DFT results

At the RPBE on r2SCAN geometries level, Ag migration by the vacancy mechanism in PtAl2 (Fm-3m) (on Al's site, paired with a vacancy of Al, rich limits set by the pure elements or spontaneous vacancies, ignoring other compounds) (remark: the same calculation in r2SCAN missed its lab check; diffusion in real samples may be far faster) shows a diffusion activation energy at the equilibrium vacancy concentration under Pt-rich conditions of 1.64 eV and a diffusion activation energy at the equilibrium vacancy concentration under Al-rich conditions of 2.96 eV.
At the RPBE on r2SCAN geometries level, vacancy-mediated Ir diffusion in TaN (tantalum nitride) (P-62m) (Ta-site species + V_Ta pair, chemical-potential range cut off by elemental precipitation or spontaneous vacancies, stability against other compounds not imposed) (remark: the same calculation in r2SCAN missed its lab check; may not be converged with the cell's size; diffusion in real samples may be far faster) shows a diffusion activation energy at the equilibrium vacancy concentration under Ta-rich conditions of 5.28 eV and a diffusion activation energy at the equilibrium vacancy concentration under N-rich conditions of 3.31 eV.
According to PBEsol on r2SCAN geometries, vacancy-mediated Pt diffusion in TiTaN2 (I41/amd) (ordered-alloy cell, substitutional defect at N as a complex with a N monovacancy) (remark: the same calculation in r2SCAN missed its lab check; diffusion in real samples may be far faster) has an activation energy for diffusion including the vacancy formation energy relative to N2 of 4.88 eV.
According to PBEsol on r2SCAN geometries, Be migration by the vacancy mechanism in Ti5Si3 (P63/mcm) (on Ti's site, paired with a vacancy of Ti, rich limits set by the pure elements or spontaneous vacancies, ignoring other compounds) (remark: the same calculation in r2SCAN missed its lab check; an upper bound; diffusion in real samples may be far faster) has a diffusion activation energy at the equilibrium vacancy concentration under Ti-rich conditions of 5.40 eV and a diffusion activation energy at the equilibrium vacancy concentration under Si-rich conditions of 4.05 eV.
According to PBEsol on r2SCAN geometries, Ga migration by the vacancy mechanism in Zr (P63/mmc) (on Zr's site, paired with a vacancy of Zr) (remark: the same calculation in r2SCAN missed its lab check on differences between solutes) has an intrinsic diffusion activation energy (equilibrium vacancies) of 3.10 eV and an Ea for diffusion at constant cv of 0.92 eV.
According to PBEsol on r2SCAN geometries, vacancy-mediated Re diffusion in RuTi (Pm-3m) (Ti-site species + V_Ti pair, chemical-potential range cut off by elemental precipitation or spontaneous vacancies, stability against other compounds not imposed) (remark: the same calculation in r2SCAN missed its lab check; may not be converged with the cell's size; diffusion in real samples may be far faster) has a diffusion activation energy at the equilibrium vacancy concentration under Ru-rich conditions of 5.67 eV and a diffusion activation energy at the equilibrium vacancy concentration under Ti-rich conditions of 7.18 eV.
According to PBEsol on r2SCAN geometries, vacancy-mediated K diffusion in Ti2CN (I41/amd) (ordered-alloy cell, substitutional defect at Ti as a complex with a Ti monovacancy) (remark: the same calculation in r2SCAN missed its lab check; diffusion in real samples may be far faster) has an equilibrium-vacancy diffusion activation energy with μ_Ti set to bulk Ti of 10.04 eV.
According to optB86b-vdW on r2SCAN geometries, Cd migration by the vacancy mechanism in Rh (Fm-3m) (on Rh's site, paired with a vacancy of Rh) (remark: the same calculation in r2SCAN missed its lab check on differences between solutes) has an intrinsic diffusion activation energy (equilibrium vacancies) of 3.64 eV and an Ea for diffusion at constant cv of 1.60 eV.
According to RPBE on r2SCAN geometries, vacancy-mediated In diffusion in V2AlC (vanadium aluminum carbide) (P63/mmc) (replacing aluminum, with an aluminum-site vacancy as its partner) (remark: the same calculation in r2SCAN missed its lab check; diffusion in real samples may be far faster) has an equilibrium-vacancy diffusion activation energy with μ_Al set to bulk Al of 3.22 eV.
At the RPBE on r2SCAN geometries level, vacancy-mediated Pt diffusion in ZrB2 (zirconium diboride) (P6/mmm) (Zr-site species + V_Zr pair, chemical-potential range cut off by elemental precipitation or spontaneous vacancies, stability against other compounds not imposed) (remark: the same calculation in r2SCAN missed its lab check; may not be converged with the cell's size; an upper bound; diffusion in real samples may be far faster) shows a diffusion activation energy at the equilibrium vacancy concentration under Zr-rich conditions of 8.93 eV and a diffusion activation energy at the equilibrium vacancy concentration under B-rich conditions of 5.94 eV.
According to optB86b-vdW on r2SCAN geometries, vacancy-mediated Mo diffusion in Au (gold) (Fm-3m) (replacing gold, with a gold-site vacancy as its partner) (remark: the same calculation in r2SCAN missed its lab check on differences between solutes) has an intrinsic diffusion activation energy (equilibrium vacancies) of 2.02 eV and an Ea for diffusion at constant cv of 1.41 eV.
At the PBEsol on r2SCAN geometries level, Zn migration by the vacancy mechanism in Ru2Al3 (I4/mmm) (on Al's site, paired with a vacancy of Al, rich limits set by the pure elements or spontaneous vacancies, ignoring other compounds) (remark: the same calculation in r2SCAN missed its lab check; an upper bound; diffusion in real samples may be far faster) shows a diffusion activation energy at the equilibrium vacancy concentration under Ru-rich conditions of 2.86 eV and a diffusion activation energy at the equilibrium vacancy concentration under Al-rich conditions of 3.98 eV.
According to PBEsol on r2SCAN geometries, vacancy-mediated Ge diffusion in AuAl2 (purple plague) (Fm-3m) (Al-site species + V_Al pair, chemical-potential range cut off by elemental precipitation or spontaneous vacancies, stability against other compounds not imposed) (remark: the same calculation in r2SCAN missed its lab check; diffusion in real samples may be far faster) has a diffusion activation energy at the equilibrium vacancy concentration under Au-rich conditions of 1.97 eV and a diffusion activation energy at the equilibrium vacancy concentration under Al-rich conditions of 2.65 eV.
According to RPBE on r2SCAN geometries, vacancy-mediated Y diffusion in Pd2Si (palladium silicide) (P-62m) (Pd-site species + V_Pd pair, chemical-potential range cut off by elemental precipitation or spontaneous vacancies, stability against other compounds not imposed) (remark: the same calculation in r2SCAN missed its lab check; diffusion in real samples may be far faster) has a diffusion activation energy at the equilibrium vacancy concentration under Pd-rich conditions of 2.30 eV and a diffusion activation energy at the equilibrium vacancy concentration under Si-rich conditions of 1.31 eV.
At the DFT (r2SCAN) level, vacancy-mediated Ag diffusion in NbSi2 (niobium disilicide) (P6222) (Si-site species + V_Si pair, chemical-potential range cut off by elemental precipitation or spontaneous vacancies, stability against other compounds not imposed) (remark: this method missed its lab check; diffusion in real samples may be far faster) shows a diffusion activation energy at the equilibrium vacancy concentration under Nb-rich conditions of 2.37 eV and a diffusion activation energy at the equilibrium vacancy concentration under Si-rich conditions of 3.17 eV.
According to RPBE on r2SCAN geometries, vacancy-mediated Mg diffusion in HfC (hafnium carbide) (Fm-3m) (Hf-site species + V_Hf pair, chemical-potential range cut off by elemental precipitation or spontaneous vacancies, stability against other compounds not imposed) (remark: the same calculation in r2SCAN missed its lab check; a lower path may be missing; diffusion in real samples may be far faster) has a diffusion activation energy at the equilibrium vacancy concentration under Hf-rich conditions of 10.64 eV and a diffusion activation energy at the equilibrium vacancy concentration under C-rich conditions of 9.52 eV.
At the PBEsol on r2SCAN geometries level, Al migration by the vacancy mechanism in VN (P-6m2) (starting from Al on N's site and a vacancy of N, whose lowest pair has Al moved to V's site, rich limits set by the pure elements or spontaneous vacancies, ignoring other compounds) (remark: the same calculation in r2SCAN missed its lab check; a structure wasn't relaxed in its final electronic state; an upper bound; diffusion in real samples may be far faster) shows a diffusion activation energy at the equilibrium vacancy concentration under V-rich conditions of 3.45 eV and a diffusion activation energy at the equilibrium vacancy concentration under N-rich conditions of 6.20 eV.
At the optB86b-vdW on r2SCAN geometries level, vacancy-mediated Pt diffusion in TiSi (titanium monosilicide) (Pnma) (replacing titanium, paired with a titanium vacancy, axes b < c < a, rich limits from the pure elements or spontaneous vacancy formation, competing compounds not considered) (remark: the same calculation in r2SCAN missed its lab check; diffusion in real samples may be far faster) shows a diffusion activation energy at the equilibrium vacancy concentration under Ti-rich conditions of 5.94 eV and a diffusion activation energy at the equilibrium vacancy concentration under Si-rich conditions of 4.40 eV.
According to DFT (r2SCAN), Hf migration by the vacancy mechanism in Ta (Im-3m) (on Ta's site, paired with a vacancy of Ta) (remark: this method missed its lab check on differences between solutes) has an intrinsic diffusion activation energy (equilibrium vacancies) of 3.53 eV and an Ea for diffusion at constant cv of 0.36 eV.
At the DFT (r2SCAN) level, vacancy-mediated Ta diffusion in IrO2 (iridium oxide) (P42/mnm) (Ir-site species + V_Ir pair, chemical-potential range cut off by elemental precipitation or spontaneous vacancies, stability against other compounds not imposed) (remark: this method missed its lab check; a lower path may be missing; diffusion in real samples may be far faster) shows a diffusion activation energy at the equilibrium vacancy concentration under Ir-rich conditions of 8.38 eV and a diffusion activation energy at the equilibrium vacancy concentration under O-rich conditions of 5.52 eV.
At the optB86b-vdW on r2SCAN geometries level, vacancy-mediated Be diffusion in Ni3Si (trinickel silicide) (Pm-3m) (Ni-site species + V_Ni pair, chemical-potential range cut off by elemental precipitation or spontaneous vacancies, stability against other compounds not imposed) (remark: the same calculation in r2SCAN missed its lab check; an upper bound; diffusion in real samples may be far faster) shows a diffusion activation energy at the equilibrium vacancy concentration under Ni-rich conditions of 2.48 eV and a diffusion activation energy at the equilibrium vacancy concentration under Si-rich conditions of 1.88 eV.
At the PBEsol on r2SCAN geometries level, vacancy-mediated Sb diffusion in RhAl (rhodium aluminide) (Pm-3m) (Sb_Rh + V_Rh start, lowest-energy pair with Sb on the Al site, rich limits from the elemental phases or spontaneous vacancy formation, competing phases ignored) (remark: the same calculation in r2SCAN missed its lab check; may not be converged with the cell's size; an upper bound; diffusion in real samples may be far faster) shows a diffusion activation energy at the equilibrium vacancy concentration under Rh-rich conditions of 5.00 eV and a diffusion activation energy at the equilibrium vacancy concentration under Al-rich conditions of 3.07 eV.
According to PBEsol on r2SCAN geometries, vacancy-mediated Bi diffusion in ZrN (zirconium nitride) (Fm-3m) (Zr-site species + V_Zr pair, chemical-potential range cut off by elemental precipitation or spontaneous vacancies, stability against other compounds not imposed) (remark: the same calculation in r2SCAN missed its lab check; diffusion in real samples may be far faster) has a diffusion activation energy at the equilibrium vacancy concentration under Zr-rich conditions of 7.05 eV and a diffusion activation energy at the equilibrium vacancy concentration under N-rich conditions of 4.08 eV.
At the PBEsol on r2SCAN geometries level, vacancy-mediated Ir diffusion in Mo (molybdenum) (Im-3m) (replacing molybdenum, with a molybdenum-site vacancy as its partner) (remark: the same calculation in r2SCAN missed its lab check on differences between solutes) shows an intrinsic diffusion activation energy (equilibrium vacancies) of 3.59 eV and an Ea for diffusion at constant cv of 0.61 eV.